Calculated properties

fluorinated (001)-oriented m-HfO2 slab with 7.6 bridge-bonded F atoms per nm², C atom (bonded to 2 H, C and S) of intact adsorbed EtSH, surface coverage 0.95 nm⁻² by r2SCAN ΔSCF on r2SCAN+rVV10 geometries (remark: its lab check passed, but had no case like this; one of several forms of this termination; the surface is metastable, as it has a lower form) -> binding energy E_b of the carbon 1s level with respect to the vacuum level of the surface without adsorbates (calibrated to one measured line) 291.21 eV
YAG garnet, Nb_Al, substitutional site 16a, coordination number 6 with O ligands, mean bond length at the site 1.92 Å by hybrid DFT (HSE06) -> zero-phonon line energy E_ZPL for capture of a hole by the defect with charge +1 3.75 eV, reorganization energy for hole capture by the q = +1 defect 1.16 eV, average phonon energy ⟨ħω⟩ for hole trapping at a defect of charge +1 85 meV, lower bound on the HR factor for hole capture at charge +1 13.7, classical barrier for nonradiative hole capture in charge state +1 1.45 eV, PL peak position for radiative hole capture by the +1 charge state 2.59 eV
bare Si(100), with buckled dimers (p(2×2)), band of the antisymmetric C-H stretch of CH3 bonded to N (the higher in wavenumber of 2 such; 9 modes per cell) at the reacting site after the step HfCp(NMe2)3 → Hf(C5H5)(NMe2)2* + NMe2*, 1.2 nm² cell by rev-vdW-DF2 (remark: the product may have lower forms) -> mean internuclear distance r of the bonds taking part in the stretch 1.104 Å
indium zinc oxide (amorphous, 2 In per 1 Zn), O atom (neighbours In at 2.10 Å (which has 3 O), In at 2.10 Å (5 O), In at 2.24 Å (6 O); 2.3 Å from the defect) at an O vacancy (charge 0; the missing O was bonded to 4 In; nearest metals In at 1.4 Å, In at 2.0 Å, In at 2.4 Å, In at 2.8 Å and Zn at 3.7 Å), broadened by 1 eV, energy scale aligned to the experimental peak of ZnO by LAK with a full core hole on r2SCAN geometries (remark: such values missed their lab check; a learned potential made the glass) -> photon energy at which the O K-edge absorption cross section first reaches 0.25 Mb 530.74 eV, E_centroid (O K-edge XAS, 528–548 eV) 538.25 eV, photon energy of the 1st of 5 absorption maxima at the oxygen K edge 532.0 eV, O K-edge absorption peak energy (2nd of 5 peaks) 533.4 eV, energy of the 3rd of 5 absorption maxima at the oxygen K edge 537.4 eV, O K-edge XAS peak position (4th of 5 peaks) 545.1 eV
subsurface interstitial Si under the stepped Rh(211) surface, 1.4 Si atoms/nm², most stable site 2.15 to 4.3 Å deep by BEEF-vdW on rescaled rev-vdW-DF2 geometries (remark: the same calculation in rev-vdW-DF2 missed its lab check on pure metals; metastable, as a structure with a displaced host atom lies over 1 eV lower) -> absorption energy (Si taken from solid Si, negative if exothermic) 1.34 eV, relative energy vs. surface Si 3.36 eV
amorphous In-Ga-Zn oxide (In:Ga:Zn = 5:1:3), O atom (bonded to 2 In and 2 Zn; 3.82 Å from the defect) at an O vacancy holding one H (charge -1; as H on metal; the missing O was bonded to 2 In and 2 Zn; nearest metals In at 1.7 Å, In at 2.0 Å, Zn at 2.3 Å, Zn at 2.9 Å and Ga at 3.6 Å) by HSE06 on r2SCAN geometries (remark: such values missed their lab check; a learned potential made the glass; it may ionize in a larger cell; metals trap two of the electrons, and in HSE06 such forms are almost never as stable as charge +1) -> ¹⁷O quadrupole coupling C_Q (eQV_zz/h) -2.14 MHz
the aqueous cleavage of the Ge-Ge bond of Ge(GeH3)(OH)2-GeH3 (a cluster model of germanium) by F⁻, no further explicit waters, etchant at 1 mol/L, associative path by ωB97M-V/SMD//B3LYP-D4 (remark: this method missed its lab check; with so few waters the separated reactants lie too high, so the etchant seems too reactive) -> product-complex free energy at 25 °C, referenced to the free reactants -13.0 kJ mol⁻¹
pristine AlN(10-10), ordered monolayer of the thiol C6H6S (R-SH → RS* + H*, R = phenyl, H* on a surface anion) by BEEF-vdW on rev-vdW-DF2 geometries (remark: not checked against measurements; a small difference, which magnifies errors) -> differential reaction energy per molecule from 2.59 to 3.24 molecules/nm² (negative = favorable) -3.2 eV, differential reaction energy per molecule from 3.24 to 4.32 molecules/nm² (negative = favorable) -2.3 eV
distorted, bare (100) slab of cubic TaN, C atom (bonded to 3 H and C; one of 6 alike) of intact adsorbed W(NtBu)2(NMe2)2, surface coverage 0.65 nm⁻² by RPBE ΔSCF on r2SCAN+rVV10 geometries (remark: not checked against measurements; the thin slab distorts; the surface is metastable, as it has a lower form; the slab is probably too thin, so it may be 0.4 eV off; at best metastable, as a reacted form is lower; a bond of the surface opens; the hole is probably overscreened in this small cell; a charge-transfer final state, so the main line may lie higher) -> core-level C 1s binding-energy shift (relative to C bonded to 3 H and C in gaseous W(NtBu)2(NMe2)2, after adding the adsorbate-free surface's work function) -0.79 eV
amorphous Ga-Zn oxide (Ga:Zn = 1:5), O atom (neighbours Zn at 1.93 Å (which has 4 O), Zn at 2.01 Å (5 O), Zn at 2.04 Å (4 O), Zn at 2.08 Å (4 O)), defect-free, quenched sample 4, 1 eV broadening, energy scale calibrated to ZnO's measured peak by r2SCAN with half a core hole (remark: not checked against measurements; a learned potential made the glass) -> O K-edge absorption intensity at the top of peak 1 of 2 (as a cross section) 1.15 Mb, O K-edge absorption cross section at the 2nd of 2 peaks 0.78 Mb
the bcc Mo(001) / 6.7 N atoms per nm² / bcc Mo(001) junction, listed from the bottom up, close-packed rows parallel by PBEsol + Landauer transport (remark: the same calculation in r2SCAN missed its lab check on sharp joins of pure metals; an idealized interface) -> specific resistance 1.11 fΩ m², mean reflection coefficient for electrons 58.7 %, Landauer conductance per unit cross-sectional area 0.5268 ×10¹⁵ S/m²
CuAu-I ordered InGaAs2, Te_As–Zn_Ga, In and Ga in alternate (001) planes (the real alloy is mostly random), charge 0, atom: Zn with 3 As at 2.43 to 2.44 Å and 1 Te at 2.74 Å, part of the defect by PBEsol ΔSCF on r2SCAN geometries (remark: such values missed their lab check, which had only other elements; one k-point can split like atoms by about 0.3 eV) -> Zn 2p binding energy minus that of zinc substituting for gallium in charge state -1 0.39 eV
gas-phase ligand-exchange reaction Sn(N(CH3)2)4 + Al(CH3)3 → Sn(N(CH3)2)3(CH3) + Al(N(CH3)2)(CH3)2 by ωB97M-V//ωB97X-D3(BJ) (remark: not checked against measurements) -> 298 K reaction enthalpy -80.4 kJ mol⁻¹, Gibbs free energy of reaction at 100 °C and 1 bar -86.1 kJ mol⁻¹, Gibbs free energy of reaction at 200 °C and 1 bar -88.1 kJ mol⁻¹, Gibbs free energy of reaction at 300 °C and 1 bar -90.3 kJ mol⁻¹, Gibbs free energy of reaction at 400 °C and 1 bar -92.5 kJ mol⁻¹
indium zinc oxide (amorphous, 5 In per 1 Zn), O atom (neighbours Zn at 1.92 Å (which has 4 O), In at 2.04 Å (4 O), In at 2.07 Å (5 O)), quenched structure 4, no defects, broadening of 1 eV, energy axis shifted so the ZnO peak matches experiment by r2SCAN with a full core hole (remark: such values missed their lab check; a learned potential made the glass) -> photon energy at which the O K-edge absorption cross section first reaches 0.25 Mb 531.46 eV, E_centroid (O K-edge XAS, 528–548 eV) 538.65 eV, photon energy of the 1st of 4 absorption maxima at the oxygen K edge 533.2 eV, O K-edge absorption peak energy (2nd of 4 peaks) 537.9 eV, energy of the 3rd of 4 absorption maxima at the oxygen K edge 543.4 eV, O K-edge XAS peak position (4th of 4 peaks) 546.6 eV
V_N–2F complex near the Al2O3/GaN(0001) interface, 0.9 Å into the GaN from its (000-1) nitrogen-face interface with Al2O3 (interface 2) by DFT (r2SCAN) (remark: one site in one model; includes a wider rearrangement of the stack; its depth differs with its charge; not checked against measurements) -> binding energy (positive if bound) relative to 2 separate atoms of interstitial F 5.1 Å into the GaN (Fermi level at mid-gap of GaN) 7.83 eV, binding energy (positive if bound) relative to 2 separate atoms of interstitial F 5.1 Å into the GaN (Fermi level at the CBM of GaN) 5.47 eV
F on O's site in amorphous In-Ga-Zn oxide (In:Ga:Zn = 1:3:2), at an O site originally bonded to Ga at 1.87 Å, Ga at 1.87 Å, Ga at 1.88 Å by hybrid DFT (HSE06) (remark: a learned potential made the glass; not checked against measurements; one site in one model; one of its charges may have a lower form) -> E_c − ε(+1/-1) -0.69 eV
OH-terminated α-cristobalite SiO2(101) with 4.9 OH nm⁻² as single silanols, reaction O-AlBr2* + H2O → O-AlBr(OH)* + HBr (co-reactant's ligand exchange; following O-H* + AlBr3 → O-AlBr2* + HBr; the grafted Al is bonded to one O and one OH of the surface), in-plane supercell area of 1.63 nm² by HSE06-D3(BJ)//r2SCAN+rVV10 (remark: not checked against measurements; includes a rearrangement of the surface) -> reactant adsorption energy (negative if bound) -1.06 eV
atomic H adsorbed on Si-terminated PtSi(011) (axes b < a < c) precovered with 5.1 F per nm², 1.58 nm² cell by optB88-vdW//rev-vdW-DF2 (remark: the same calculation in rev-vdW-DF2 missed its lab check on clean surfaces) -> formation energy referenced to gas-phase H2 0.10 eV, adsorption energy difference from the bare surface (positive if weaker) 0.74 eV
O vacancy with 2 H atoms added near the interface between amorphous Al2O3 and β-Ga2O3(-201), 0.7 Å into the a-Al2O3 from interface 2 by TASK (remark: one site in one model; shallow levels aren't counted; the passivant doesn't stay bonded at the defect; its depth differs with its charge) -> lowest-formation-energy charge state, E_F at VBM of β-Ga2O3 4 e, most stable charge state q with Fermi level at the conduction-band minimum of β-Ga2O3 2 e
glassy La2Si2O7, reaction Si-O + NH3 → Si-NH2 + H-O of one molecule with one Si-O bond, one representative site: d(Si–O) = 1.71 Å, attacked Si neighbors 4 O, leaving O neighbors 2 Si + 1 La, ∠Si–O–X = 88°, 127° from this bond by rev-vdW-DF2 on r2SCAN+rVV10 geometries (remark: the same calculation in r2SCAN+rVV10 missed its lab check on reaction energies; a learned potential made the glass; other bonds change too; the search is unsure in glasses with a metal; includes a lasting rearrangement of the glass) -> energy of the product minus that of the free molecule plus the empty glass 1.16 eV
near-interface carbon interstitial in SiO2/4H-SiC(11-20), 0.7 Å into the amorphous SiO2 from interface 2, bonded to 1 C + 1 O at charge +2, bonded to 1 C + 1 O + 1 Si at charge -2, Fermi level at the VBM of 4H-SiC, against graphite by HISS (remark: one site in one model; not checked against measurements) -> formation energy of the +2 charge state -1.03 eV, formation energy of the +1 charge state 1.00 eV, formation energy of the 0 charge state 1.52 eV, formation energy of the -1 charge state 4.94 eV, formation energy of the -2 charge state 9.74 eV
the aqueous cleavage of the Si-N bond of SiF3-NHSiH3 (a cluster model of silicon nitride) by water, 6 further explicit waters, in pure water, associative path by ωB97M-V/SMD//B3LYP-D4 (remark: this method missed its lab check) -> reactant complex (RC) electronic energy relative to infinitely separated reactants -24.6 kJ mol⁻¹, electronic energy of adduct IM1 with respect to the separated reactants -59.4 kJ mol⁻¹, ΔE(TS2, H transfer) relative to separated reactants -50.0 kJ mol⁻¹, electronic energy ΔE of intermediate 2 (adduct) referenced to the free reactants -87.2 kJ mol⁻¹, electronic energy ΔE of the product complex referenced to the free reactants -112.5 kJ mol⁻¹
cubic boron phosphide (F-43m, No. 216), N_P at the (111) CTB, ortho-twin, in the 0 charge state by PBEsol on rescaled r2SCAN geometries (VASP) (remark: not checked against measurements) -> segregation energy at the site closest to the fault plane (negative = bound) 0.094 eV, ΔE_seg (most favorable site near the fault, negative = segregation favored) 0.003 eV
luzonite Ga3AlAs4, N_i, ordered alloy by DFT (r2SCAN) (remark: this charge state isn't settled) -> nearest-neighbour N–As distance, charge state +1 1.77 Å